First-principles data

At the PBEsol+DMFT level, Mn1 O4 Ti1 (Cccm) shows a largest lasting moment of a d shell in the paramagnet of 2.906 μB and a largest instantaneous moment of a d shell of 3.116 μB.
According to PET-OMat-S (machine-learned potential), substitutional Co on the Ni site in calcium nickel nitride (CaNiN) (P4₂/mmc) (1 in 8) has a substitution energy of 0.2 eV.
At the HSE06 level, NiSiP2 (P-4m2) shows a density of states within about 0.4 eV of the Fermi level of 0.278 states/eV per atom.
At the vdW-DF-cx level, a neutral O vacancy (next to 1 Li and 2 Ti) in Li1 O6 Sc1 Ti2 (Pmc2₁) (40-atom cell, from the pure elements) (remark: doubtful: it includes the strain energy of another functional's geometry) shows a defect formation energy of 6.2 eV.
According to r2SCAN, neutral O at an interstitial site in Al4 N8 Sc3 Y1 (Cm) (48-atom cell, from the pure elements) has a defect formation energy of -0.7 eV.
According to r2SCAN, a neutral P vacancy (site 1 of 4) in In6NP4As (P3m1) (36-atom cell) has a mean outward shift of the defect site's first shell of neighbours of -0.168 Å and a largest shift of a host atom of 0.276 Å.
Experiment gives bulk La1 Pt1 (Cmcm) a band gap of 0 eV (a metal, no gap). According to r²SCAN+SOC, the (110) facet of La1 Pt1 (Fm3̄m) (12.6 Å film) has a calculated band gap of 0.0 eV.
At the PBEsol level, Ag1 Pt8 (P3̄1m) shows a density of states within about 0.2 eV of the Fermi level of 1.450 states/eV per atom, a shear modulus (Hill average) of 74.97 GPa, a Young's modulus (Hill average) of 205.7 GPa, an elastic constant C11 of 381.3 GPa, an elastic constant C12 of 217.4 GPa and an elastic constant C13 of 202.2 GPa.